formula; symmetry; method; result
RbGaSiO4; P31c; hybrid DFT (HSE06); calculated bandgap 5.88 eV
rhombohedral Cl8Mg3Sn; R-3m; r²SCAN+rVV10; average electron effective mass 0.85 m_e
rhombohedral B2Fe7Sc3; R-3m; DFT (r2SCAN); "first-neighbor distance r(Fe–B) 2.08 Å; nearest-neighbour spacing d(Fe–Fe) 2.49 Å; first-neighbor distance r(Sc–B) 2.88 Å; first-neighbor distance r(Sc–Fe) 2.91 Å"
monoclinic MoO9Sr3Ti2; C2/m; r²SCAN+U shifted to the HSE06 gap; "calculated energy difference ΔE (absorption onset minus band gap) 1.42 eV; optical absorption edge at 10 μm⁻¹ (direct transitions only) 2.17 eV; direct optical absorption coefficient α at λ = 589 nm 2.5 per μm; maximum theoretical PV efficiency for a 0.5-micrometer-thick absorber (direct absorption only) 6.1 %"
triclinic C13H13CuKN2O3S; P-1; r²SCAN+rVV10; E_form -0.28 eV/atom
monoclinic CaMnO12P3Ti; Cc; r²SCAN+U; "volume scaling exponent of the magnetic moment 0.14; bulk modulus B 128 GPa"
monoclinic HgMgSe2; C2/m; r²SCAN+rVV10; bulk modulus K 34 GPa
tetragonal GaGe4Sr2Zn3; P-4m2; DFT (r2SCAN); "spectral position of the reflectivity minimum 720 nm; reflectivity at the dip 50 %"
monoclinic CrO7RbV2; P2/c; r²SCAN+U; average on-site plus induced spin moment μs per Cr 3 Bohr magnetons
monoclinic GaMn2N; C2/m; DFT (r2SCAN); magnetic moment per atom 0.00 μB per atom
monoclinic Cu2NiO4; C2/m; r²SCAN+U; calculated bandgap 0.42 eV
tetragonal Ba2Ga2O6Sr; I4/mmm; DFT (r2SCAN); E_form -2.59 eV/atom